DFT results

| formula | space group | case | method | remark | result | experimental value |
|---|---|---|---|---|---|---|
| tungsten diarsenide (WAs2) | C2/m, monoclinic | - | r²SCAN | - | 589 nm reflectivity 45.47 %; index of refraction at 589 nm 4.211; k (589 nm) 1.932; index of refraction at 193 nm 1.951; k (193 nm) 3.049 | - |
| Cs2PtF5 | P4/mmm | - | GGA-PBEsol | doubtful: the k-mesh, or the interpolation on it, may be too coarse | 589 nm reflectivity 1.910 %; index of refraction at 589 nm 0.766; k (589 nm) 0.071 | - |
| Hf2TeOH2Br2 | Pm, monoclinic | - | MGGAC | - | 589 nm reflectivity 20.78 %; index of refraction at 589 nm 2.655; k (589 nm) 0.215; index of refraction at 193 nm 2.158; k (193 nm) 1.605 | - |
| MnTe2 | Cmce | - | LDA | - | 589 nm reflectivity 46.43 %; index of refraction at 589 nm 3.103; k (589 nm) 2.517; index of refraction at 193 nm 1.781; k (193 nm) 1.653 | - |
| Hf4AlC3 | P6_3/mmc, hexagonal | fixed Hf4InC3 cell | r²SCAN | - | 589 nm reflectivity 50.52 %; index of refraction at 589 nm 3.320; k (589 nm) 2.860; index of refraction at 193 nm 1.919; k (193 nm) 1.791 | - |
| Al5NAs2Sb2 | Cm, monoclinic | at 0.5 GPa | MS-B86bl | - | 589 nm reflectivity 29.78 %; index of refraction at 589 nm 3.373; k (589 nm) 0.301; index of refraction at 193 nm 1.249; k (193 nm) 2.471 | - |
| Cs2PdCdBr6 | I4/mmm, tetragonal | - | GGA-PBEsol | doubtful: two programs disagree under PBEsol | 589 nm reflectivity 21.36 % | - |
| LaRu2FeO6 | R3, rhombohedral | - | GGA-PBEsol | doubtful | 589 nm reflectivity 33.70 %; index of refraction at 589 nm 2.271; k (589 nm) 1.732; index of refraction at 193 nm 2.038; k (193 nm) 1.443 | - |
| Hf2Fe2Zn | Immm, orthorhombic | - | GGA-PBEsol | - | 589 nm reflectivity 56.11 %; index of refraction at 589 nm 2.824; k (589 nm) 3.333; index of refraction at 193 nm 1.320; k (193 nm) 2.084 | - |
| PdAu2Zn2 | R-3m, rhombohedral | - | r²SCAN | - | 589 nm reflectivity 69.86 %; index of refraction at 589 nm 1.459; k (589 nm) 3.650; k (193 nm) 1.605 | - |
| Zr2S3 | C2/m, monoclinic | - | r²SCAN | - | 589 nm reflectivity 32.26 %; index of refraction at 589 nm 1.406; k (589 nm) 1.585; index of refraction at 193 nm 2.281; k (193 nm) 1.705 | - |
| V4GaPb | P4/mmm | - | r²SCAN | - | 589 nm reflectivity 51.17 %; index of refraction at 589 nm 3.992; index of refraction at 193 nm 1.511; k (193 nm) 2.537 | - |
| strontium superoxide (SrO4) | C2/c, monoclinic | sheared by +3.6% between the [100] and [010] axes | OFR2 | - | 589 nm reflectivity 76.15 %; index of refraction at 589 nm 0.074; k (589 nm) 0.295; index of refraction at 193 nm 1.681; k (193 nm) 0.278 | - |
| purple plague (AuAl2) | Fm-3m | - | GGA-PBEsol | - | 589 nm reflectivity 23.29 %; index of refraction at 589 nm 1.896; k (589 nm) 1.225; index of refraction at 193 nm 0.727; k (193 nm) 1.998 | - |
| AgCu2O4 | Imma, orthorhombic | (010) in-plane biaxial strain of -0.5% | r²SCAN | - | 589 nm reflectivity 36.02 %; index of refraction at 589 nm 2.783; k (589 nm) 1.757; index of refraction at 193 nm 1.674; k (193 nm) 1.017 | - |
| VMo3 | Fm-3m, cubic | - | r²SCAN | - | 589 nm reflectivity 59.51 %; index of refraction at 193 nm 0.787 | - |
| Cs2TiF2I4 | C2/m | - | r²SCAN | - | 589 nm reflectivity 9.131 %; index of refraction at 589 nm 1.852; k (589 nm) 0.137; index of refraction at 193 nm 2.247; k (193 nm) 0.879 | - |
| GaAlSe2 | P-6m2 | -3% biaxial strain in the (0001) plane | HSE06+BSE | - | 589 nm reflectivity 24.67 %; index of refraction at 589 nm 2.974 | - |
| In4N2AsSb | P-4m2, tetragonal | - | GGA-PBEsol | doubtful | 589 nm reflectivity 27.39 %; index of refraction at 589 nm 2.875 | - |
| YCoIn5 | P4/mmm, tetragonal | uniaxially strained by +2.4% along [001] | WC | - | 589 nm reflectivity 67.48 %; index of refraction at 589 nm 3.443; k (589 nm) 4.755; index of refraction at 193 nm 0.651; k (193 nm) 2.212 | - |
| CsCl-type PdIn | - | +3.6% biaxial strain in (110), no Poisson relaxation | GAM | - | 589 nm reflectivity 54.52 %; index of refraction at 589 nm 2.027; k (589 nm) 2.944; index of refraction at 193 nm 1.032; k (193 nm) 1.951 | - |
| Ag3GeS4 | Pmn2_1, orthorhombic | - | GGA-PBEsol | - | 589 nm reflectivity 19.07 %; index of refraction at 589 nm 2.505; k (589 nm) 0.311; index of refraction at 193 nm 2.212; k (193 nm) 1.585 | - |
| cubic perovskite PbMoO3 | - | - | GGA-PBEsol | - | 589 nm reflectivity 59.92 %; index of refraction at 589 nm 0.935; k (589 nm) 2.364; index of refraction at 193 nm 2.693; k (193 nm) 1.733 | - |
| pyrochlore lead metastannate | - | - | rev-vdW-DF2 | - | 589 nm reflectivity 18.22 %; index of refraction at 589 nm 2.331; k (589 nm) 0.553; index of refraction at 193 nm 2.163; k (193 nm) 1.203 | - |
| MoSn2S2Se4 | P3m1, trigonal | at 4.5 GPa | r²SCAN+rVV10 | - | 589 nm reflectivity 29.99 %; index of refraction at 589 nm 3.273; k (589 nm) 0.664; index of refraction at 193 nm 2.143; k (193 nm) 2.375 | - |
| Al3B4N6As | R3m | +1.6% biaxial strain in the (0001) plane | r²SCAN | - | 589 nm reflectivity 13.26 %; index of refraction at 589 nm 2.144; k (589 nm) 0.038; index of refraction at 193 nm 2.917; k (193 nm) 0.969 | - |
| PtCo8 | I4/mmm, tetragonal | - | r²SCAN | - | 589 nm reflectivity 64.85 %; index of refraction at 589 nm 2.494; k (589 nm) 4.022; index of refraction at 193 nm 1.271; k (193 nm) 1.786 | - |
| NaGaTe2 | R-3m, rhombohedral | - | r²SCAN | - | 589 nm reflectivity 37.22 %; index of refraction at 589 nm 3.970; k (589 nm) 0.771; index of refraction at 193 nm 1.181; k (193 nm) 2.136 | - |
| Ag2WBr6 | R-3 | +1.5% biaxial strain in the (0001) plane, other dimensions held | r²SCAN+rVV10 | - | 589 nm reflectivity 14.29 %; index of refraction at 589 nm 1.976; k (589 nm) 0.604; index of refraction at 193 nm 2.360; k (193 nm) 0.986 | - |
| CaIrO3-type magnesium metasilicate | - | at 3 GPa | GGA-PBEsol | - | 589 nm reflectivity 9.067 %; index of refraction at 589 nm 1.862; k (589 nm) 0.000; index of refraction at 193 nm 2.090; k (193 nm) 0.150 | MgSiO3 (clinoenstatite) at ambient pressure: refractive index = 1.66 (at 589 nm, single value) |
| CuAlTe2 | R3m | - | r²SCAN | - | 589 nm reflectivity 29.03 %; index of refraction at 589 nm 3.262; k (589 nm) 0.469; index of refraction at 193 nm 1.496; k (193 nm) 2.228 | CuAlTe2 (chalcopyrite, I-42d): refractive index = 3.3 |
| WMo4Si3 | I4/mcm | - | r²SCAN | - | 589 nm reflectivity 50.94 %; index of refraction at 589 nm 3.545; index of refraction at 193 nm 2.171; k (193 nm) 2.118 | - |